Relaxed structures from a DFT study of Zr at the coincidence interface of Rh(111) with Si-terminated 3C-SiC(111)

They can include metastable forms and reference structures, such as a clean host or a free molecule. Learned potentials proposed many of the starting structures, and made any amorphous part.

A slab (C36Rh83Si36Zr, net moment 8.6 μB), relaxed in r2SCAN with the first 30 atoms held:
156
Lattice="8.0618 4.6545 0 -8.0618 4.6545 0 0 0 36.14" pbc="T T F"
Si -5.377 3.107 14.035
Si -0.003 3.106 14.035
Si 5.372 3.107 14.035
Si -2.696 4.651 14.035
Si 2.679 4.651 14.035
Si 8.054 4.651 14.035
Si -5.374 6.2 14.035
Si 0 6.201 14.035
Si 5.375 6.201 14.035
C -4.483 4.653 14.525
C 0.892 4.653 14.525
C 6.267 4.653 14.525
C 0.892 1.55 14.658
C -1.795 3.102 14.677
C 3.579 3.101 14.677
C -1.795 6.204 14.658
C 3.579 6.204 14.658
C 0.892 7.756 14.677
Rh -3.145 2.312 16.517
Rh -0.436 2.327 16.517
Rh 2.23 2.311 16.517
Rh -7.179 4.664 16.517
Rh -1.804 4.665 16.517
Rh 3.57 4.665 16.517
Rh -3.123 6.982 16.517
Rh -0.457 6.966 16.517
Rh 2.251 6.982 16.517
Rh -4.483 4.653 16.585
Rh 0.892 4.653 16.585
Rh 6.267 4.653 16.585
Si 2.683 1.551 6.496
Si -0.004 3.101 6.496
Si 5.37 3.101 6.496
Si -2.69 4.653 6.496
Si 2.685 4.653 6.496
Si 8.059 4.653 6.496
Si -0.004 6.205 6.496
Si 5.371 6.205 6.496
Si 2.683 7.755 6.496
C 0.892 1.55 7.093
C -1.795 3.101 7.094
C 3.579 3.101 7.094
C -4.482 4.653 7.089
C 0.892 4.653 7.089
C 6.267 4.653 7.089
C -1.795 6.204 7.093
C 3.579 6.204 7.093
C 0.892 7.756 7.094
Si 0.892 1.55 9.001
Si -1.795 3.101 9.002
Si 3.579 3.101 9.002
Si -4.482 4.653 8.996
Si 0.892 4.653 8.996
Si 6.267 4.653 8.996
Si -1.795 6.204 9.001
Si 3.579 6.204 9.001
Si 0.892 7.756 9.002
C -0.901 1.547 9.61
C -3.588 3.104 9.61
C 1.786 3.104 9.61
C -6.271 4.653 9.61
C -0.897 4.653 9.61
C 4.478 4.653 9.61
C -3.588 6.202 9.61
C 1.787 6.202 9.61
C -0.901 7.758 9.61
Si -0.9 1.547 11.513
Si -3.588 3.104 11.512
Si 1.786 3.103 11.513
Si -6.271 4.653 11.512
Si -0.897 4.653 11.513
Si 4.478 4.653 11.513
Si -3.588 6.202 11.513
Si 1.787 6.202 11.513
Si -0.901 7.758 11.513
C -2.696 1.56 12.121
C 2.679 1.56 12.121
C -0.01 3.092 12.121
C -8.054 4.652 12.121
C -2.68 4.652 12.121
C 2.695 4.652 12.121
C -0.008 6.214 12.121
C -2.697 7.746 12.121
C 2.677 7.746 12.121
Rh 0.891 1.55 18.671
Rh -1.8 1.563 18.736
Rh -5.836 3.867 18.736
Rh -3.126 3.872 18.736
Rh -0.461 3.867 18.735
Rh 2.249 3.872 18.735
Rh 4.913 3.867 18.736
Rh -4.486 6.217 18.736
Rh -1.796 6.203 18.671
Rh 0.888 6.217 18.736
Rh 3.578 6.203 18.671
Rh -0.438 8.527 18.736
Rh -0.452 0.775 20.901
Rh -4.484 3.098 20.902
Rh -1.798 3.1 20.936
Rh 0.891 3.1 20.904
Rh 3.58 3.1 20.936
Rh -5.83 5.429 20.902
Rh -3.138 5.428 20.901
Rh -0.453 5.427 20.904
Rh 2.233 5.427 20.902
Rh 4.919 5.428 20.902
Rh -1.796 7.752 20.902
Rh 0.891 7.757 20.936
Rh -3.142 2.325 23.106
Rh -0.452 2.325 23.108
Rh 2.232 2.328 23.107
Rh -7.17 4.653 23.106
Rh -4.484 4.652 23.105
Rh -1.793 4.652 23.108
Rh 0.891 4.652 23.122
Rh 3.578 4.652 23.107
Rh 6.265 4.651 23.105
Rh -3.14 6.977 23.106
Rh -0.453 6.978 23.107
Rh 2.233 6.976 23.107
Rh -1.787 1.55 25.314
Rh 0.89 1.533 25.284
Rh -5.825 3.867 25.314
Rh -3.135 3.883 25.314
Rh -0.45 3.878 25.328
Rh 2.23 3.877 25.327
Rh 4.915 3.883 25.314
Rh -4.493 6.204 25.314
Rh -1.81 6.211 25.284
Rh 0.891 6.199 25.327
Rh 3.59 6.21 25.284
Rh -0.457 8.521 25.314
Rh -0.444 0.769 27.479
Rh -4.477 3.096 27.479
Rh -1.789 3.105 27.507
Rh 0.89 3.113 27.534
Rh 3.571 3.105 27.507
Rh -5.835 5.423 27.478
Rh -3.139 5.437 27.479
Rh -0.442 5.422 27.534
Rh 2.224 5.421 27.533
Rh 4.922 5.436 27.479
Rh 0.891 7.746 27.507
Rh -1.805 7.751 27.478
Rh -3.156 2.315 29.644
Rh -7.174 4.667 29.644
Rh -3.128 6.97 29.644
Rh -0.488 2.305 29.654
Rh 2.267 2.303 29.654
Rh -1.832 4.631 29.654
Rh 3.608 4.633 29.655
Rh -4.485 4.651 29.66
Rh 6.264 4.651 29.66
Rh -0.455 7.018 29.654
Rh 2.233 7.015 29.655
Zr 0.889 4.651 29.878

A slab (C36Rh84Si36Zr, net moment 1.8 μB), relaxed in r2SCAN with the first 30 atoms held:
157
Lattice="8.0618 4.6545 0 -8.0618 4.6545 0 0 0 36.14" pbc="T T F"
Si -5.377 3.107 14.035
Si -0.003 3.106 14.035
Si 5.372 3.107 14.035
Si -2.696 4.651 14.035
Si 2.679 4.651 14.035
Si 8.054 4.651 14.035
Si -5.374 6.2 14.035
Si 0 6.201 14.035
Si 5.375 6.201 14.035
C -4.483 4.653 14.525
C 0.892 4.653 14.525
C 6.267 4.653 14.525
C 0.892 1.55 14.658
C -1.795 3.102 14.677
C 3.579 3.101 14.677
C -1.795 6.204 14.658
C 3.579 6.204 14.658
C 0.892 7.756 14.677
Rh -3.145 2.312 16.517
Rh -0.436 2.327 16.517
Rh 2.23 2.311 16.517
Rh -7.179 4.664 16.517
Rh -1.804 4.665 16.517
Rh 3.57 4.665 16.517
Rh -3.123 6.982 16.517
Rh -0.457 6.966 16.517
Rh 2.251 6.982 16.517
Rh -4.483 4.653 16.585
Rh 0.892 4.653 16.585
Rh 6.267 4.653 16.585
Zr -4.466 4.639 4.63
Si -2.708 1.582 6.486
Si 2.669 1.575 6.473
Si -0.01 3.098 6.51
Si -8.048 4.652 6.5
Si -2.666 4.652 6.454
Si 2.688 4.653 6.504
Si -0.009 6.208 6.513
Si -2.703 7.73 6.491
Si 2.667 7.728 6.468
C 6.26 4.655 7.043
C 0.886 1.554 7.104
C -1.789 3.105 7.112
C 3.577 3.107 7.105
C -4.491 4.654 7.104
C 0.892 4.652 7.09
C -1.789 6.201 7.111
C 3.575 6.198 7.108
C 0.886 7.75 7.109
Si 0.892 1.548 9.006
Si -1.794 3.102 9.008
Si 3.58 3.1 9.006
Si -4.481 4.652 8.975
Si 0.892 4.653 9.002
Si 6.264 4.653 8.981
Si -1.794 6.204 9.008
Si 3.579 6.204 9.006
Si 0.891 7.756 9.008
C -0.902 1.544 9.609
C -3.589 3.105 9.611
C 1.786 3.103 9.614
C -6.268 4.653 9.61
C -0.896 4.653 9.618
C 4.48 4.653 9.609
C -3.589 6.199 9.611
C 1.786 6.201 9.616
C -0.904 7.762 9.61
Si -0.902 1.544 11.512
Si -3.589 3.104 11.511
Si 1.786 3.103 11.515
Si -6.27 4.653 11.511
Si -0.897 4.653 11.516
Si 4.48 4.653 11.512
Si -3.588 6.2 11.511
Si 1.787 6.202 11.515
Si -0.903 7.761 11.512
C -2.696 1.56 12.123
C 2.679 1.56 12.123
C -0.011 3.09 12.122
C -8.053 4.652 12.123
C -2.68 4.651 12.124
C 2.696 4.651 12.122
C -0.009 6.216 12.123
C -2.698 7.746 12.123
C 2.677 7.746 12.123
Rh 0.889 1.548 18.67
Rh -1.801 1.562 18.736
Rh -5.838 3.866 18.735
Rh -3.128 3.871 18.736
Rh -0.463 3.866 18.735
Rh 2.247 3.871 18.736
Rh 4.911 3.866 18.735
Rh -4.488 6.216 18.736
Rh -1.798 6.203 18.67
Rh 0.886 6.216 18.736
Rh 3.577 6.203 18.67
Rh -0.44 8.526 18.736
Rh -0.455 0.772 20.903
Rh -4.487 3.097 20.903
Rh -1.799 3.099 20.933
Rh 0.888 3.097 20.903
Rh 3.575 3.099 20.933
Rh -5.832 5.426 20.904
Rh -3.143 5.427 20.903
Rh -0.458 5.426 20.904
Rh 2.232 5.427 20.903
Rh 4.917 5.426 20.904
Rh -1.8 7.751 20.903
Rh 0.888 7.753 20.933
Rh -3.147 2.323 23.107
Rh -0.457 2.32 23.107
Rh 2.228 2.323 23.107
Rh -4.488 4.649 23.11
Rh 0.886 4.649 23.11
Rh 6.261 4.649 23.11
Rh -7.174 4.651 23.107
Rh -1.799 4.651 23.107
Rh 3.575 4.651 23.107
Rh -3.144 6.974 23.107
Rh -0.459 6.977 23.107
Rh 2.231 6.974 23.107
Rh -1.802 1.545 25.314
Rh 0.885 1.546 25.309
Rh -5.833 3.873 25.314
Rh -3.147 3.873 25.315
Rh -0.459 3.873 25.314
Rh 2.227 3.873 25.315
Rh 4.916 3.873 25.314
Rh -4.489 6.199 25.314
Rh -1.802 6.2 25.309
Rh 0.885 6.199 25.314
Rh 3.572 6.2 25.309
Rh -0.46 8.527 25.315
Rh -0.457 0.77 27.491
Rh -4.49 3.097 27.492
Rh -1.802 3.097 27.493
Rh 0.885 3.097 27.492
Rh 3.572 3.097 27.493
Rh -5.833 5.425 27.492
Rh -3.144 5.425 27.491
Rh -0.459 5.425 27.492
Rh 2.23 5.425 27.491
Rh 4.916 5.425 27.492
Rh -1.802 7.751 27.492
Rh 0.885 7.752 27.493
Rh -3.15 2.319 29.645
Rh -0.46 2.319 29.645
Rh 2.225 2.319 29.645
Rh -7.18 4.649 29.645
Rh -4.492 4.647 29.645
Rh -1.805 4.648 29.645
Rh 0.883 4.647 29.645
Rh 3.569 4.649 29.645
Rh 6.257 4.647 29.645
Rh -3.147 6.974 29.645
Rh -0.462 6.973 29.645
Rh 2.227 6.974 29.645

A slab (C36Rh83Si36Zr, net moment 0.9 μB), relaxed in r2SCAN with the first 30 atoms held:
156
Lattice="8.0618 4.6545 0 -8.0618 4.6545 0 0 0 36.14" pbc="T T F"
Si -5.377 3.107 14.035
Si -0.003 3.106 14.035
Si 5.372 3.107 14.035
Si -2.696 4.651 14.035
Si 2.679 4.651 14.035
Si 8.054 4.651 14.035
Si -5.374 6.2 14.035
Si 0 6.201 14.035
Si 5.375 6.201 14.035
C -4.483 4.653 14.525
C 0.892 4.653 14.525
C 6.267 4.653 14.525
C 0.892 1.55 14.658
C -1.795 3.102 14.677
C 3.579 3.101 14.677
C -1.795 6.204 14.658
C 3.579 6.204 14.658
C 0.892 7.756 14.677
Rh -3.145 2.312 16.517
Rh -0.436 2.327 16.517
Rh 2.23 2.311 16.517
Rh -7.179 4.664 16.517
Rh -1.804 4.665 16.517
Rh 3.57 4.665 16.517
Rh -3.123 6.982 16.517
Rh -0.457 6.966 16.517
Rh 2.251 6.982 16.517
Rh -4.483 4.653 16.585
Rh 0.892 4.653 16.585
Rh 6.267 4.653 16.585
Zr 0.909 4.634 4.63
Si 2.666 1.583 6.484
Si -0.019 3.073 6.466
Si 5.365 3.099 6.509
Si -8.061 4.654 6.505
Si -2.672 4.651 6.5
Si 2.711 4.652 6.455
Si -0.018 6.229 6.474
Si 5.366 6.208 6.514
Si 2.673 7.732 6.493
C -4.488 4.657 7.043
C 0.887 1.544 7.109
C -1.801 3.096 7.109
C 3.586 3.105 7.112
C 0.885 4.655 7.103
C 6.267 4.653 7.089
C -1.801 6.209 7.104
C 3.586 6.202 7.111
C 0.89 7.762 7.104
Si 0.892 1.549 9.007
Si -1.796 3.101 9.008
Si 3.581 3.102 9.008
Si -4.484 4.654 8.981
Si 0.893 4.651 8.975
Si 6.266 4.653 9.001
Si -1.795 6.203 9.005
Si 3.581 6.204 9.008
Si 0.893 7.755 9.006
C -0.901 1.547 9.616
C -3.591 3.108 9.61
C 1.786 3.105 9.611
C -6.269 4.653 9.609
C -0.893 4.652 9.61
C 4.479 4.653 9.617
C -3.589 6.198 9.609
C 1.786 6.199 9.61
C -0.901 7.758 9.614
Si -0.9 1.548 11.515
Si -3.59 3.106 11.512
Si 1.786 3.104 11.511
Si -6.268 4.653 11.512
Si -0.895 4.653 11.511
Si 4.478 4.653 11.515
Si -3.589 6.199 11.512
Si 1.786 6.2 11.511
Si -0.901 7.757 11.514
C -2.696 1.562 12.123
C 2.679 1.56 12.123
C -0.01 3.092 12.123
C -8.053 4.651 12.122
C -2.678 4.652 12.123
C 2.695 4.652 12.123
C -0.008 6.214 12.123
C -2.698 7.745 12.122
C 2.677 7.746 12.123
Rh 0.89 1.548 18.67
Rh -1.801 1.562 18.737
Rh -5.838 3.866 18.737
Rh -3.128 3.872 18.737
Rh -0.462 3.867 18.734
Rh 2.246 3.872 18.735
Rh 4.911 3.866 18.737
Rh -4.488 6.216 18.738
Rh -1.798 6.203 18.67
Rh 0.886 6.216 18.735
Rh 3.577 6.203 18.67
Rh -0.44 8.526 18.737
Rh -0.455 0.773 20.904
Rh -4.487 3.097 20.904
Rh -1.801 3.097 20.935
Rh 0.888 3.097 20.901
Rh 3.578 3.097 20.935
Rh -5.833 5.427 20.904
Rh -3.142 5.427 20.903
Rh -0.457 5.426 20.901
Rh 2.232 5.426 20.9
Rh 4.917 5.426 20.904
Rh -1.799 7.751 20.904
Rh 0.888 7.756 20.935
Rh -3.151 2.32 23.114
Rh -0.457 2.322 23.104
Rh 2.228 2.324 23.104
Rh -4.488 4.649 23.108
Rh -1.797 4.649 23.104
Rh 0.886 4.649 23.114
Rh 3.573 4.65 23.104
Rh 6.261 4.649 23.108
Rh -7.174 4.655 23.115
Rh -3.14 6.972 23.115
Rh -0.458 6.975 23.104
Rh 2.229 6.973 23.104
Rh -1.799 1.543 25.316
Rh 0.884 1.543 25.301
Rh -5.831 3.87 25.314
Rh -3.146 3.876 25.316
Rh -0.456 3.875 25.316
Rh 2.225 3.874 25.315
Rh 4.915 3.876 25.314
Rh -4.493 6.198 25.316
Rh -1.804 6.2 25.301
Rh 0.885 6.196 25.315
Rh 3.574 6.201 25.301
Rh -0.462 8.524 25.316
Rh -0.45 0.769 27.485
Rh -4.487 3.089 27.485
Rh -1.791 3.103 27.487
Rh 0.884 3.131 27.524
Rh 3.56 3.103 27.487
Rh -5.842 5.423 27.484
Rh -3.142 5.431 27.485
Rh -0.43 5.407 27.524
Rh 2.2 5.407 27.523
Rh 4.911 5.431 27.484
Rh -1.808 7.744 27.484
Rh 0.884 7.737 27.487
Rh -3.148 2.319 29.639
Rh -0.46 2.314 29.616
Rh 2.226 2.31 29.616
Rh -7.18 4.647 29.64
Rh -4.492 4.647 29.645
Rh -1.81 4.65 29.616
Rh 6.258 4.647 29.645
Rh 3.575 4.653 29.616
Rh -3.149 6.974 29.64
Rh -0.468 6.978 29.616
Rh 2.234 6.976 29.616
